{"formula": "a-SiO2 (4.1 OH/nm²)", "case": "band of the Si-O stretch of OH bonded to Si (mixed with the antisymmetric Si-O stretch of O bonded to two Si; the lower in wavenumber of 2 such; one mode per cell) at the reacting site after the step O-H* + O-Si(nPr)Cl2* → (O)2Si(nPr)Cl* + HCl (earlier: Si(nPr)Cl3 binds at O-H and loses Cl as HCl), 1.5 nm² per periodic cell", "xc": "r²SCAN+rVV10", "remark": "not checked against measurements; one small patch, and a learned potential made the glass; the product may have lower forms", "per-cell infrared absorption intensity for light polarized normal to the surface [km/mol]": 110}
{"formula": "α-Al2O3", "sg": "R-3c", "case": "Ga-Cu pair (Ga_Al–Cu_i), charge 0, spin 1/2, about C3 symmetry, nucleus: Al with 6 O at 1.84 to 1.99 Å, 3.35 Å from the atom with the most spin, mean of 3 alike", "xc": "HSE06", "remark": "this charge is never the stable one; the sign means little, as η is near 1", "²⁷Al nuclear quadrupole coupling constant (NQCC) [MHz]": -2.59, "asymmetry parameter of the electric-field-gradient (EFG) tensor": 0.95}
{"formula": "reaction Rh(acac)3(g) + 69/4 O2(g) → Rh(s) + 15 CO2(g) + 21/2 H2O(g)", "case": "acac: acetylacetonate", "xc": "optB88-vdW//rev-vdW-DF2", "remark": "this method missed its lab check, putting depositions too far uphill", "ΔE_elec of reaction [eV]": -70.33, "Gibbs reaction energy at 200 °C, all gases at 1 bar each [eV]": -74.78, "Gibbs reaction energy at 300 °C, all gases at 1 bar each [eV]": -75.74, "Gibbs reaction energy at 400 °C, all gases at 1 bar each [eV]": -76.71}
{"formula": "surface-hydroxylated m-HfO2(-111) (2.3 OH_t and 2.3 OH_br per nm²)", "case": "O atom (in C12H27HfO3; bonded to C and Hf) of the adsorbed product of the step O-H* + Hf(OtBu)4 → O-Hf(OtBu)3* + tBuOH, adsorbed at an areal density of 0.76/nm²", "xc": "HSE06 ΔSCF on r²SCAN+rVV10 geometries", "remark": "not checked against measurements; the product may have lower forms", "core-level O 1s binding-energy shift (relative to O bonded to C and Hf in gaseous Hf(OtBu)4) [eV]": -0.06}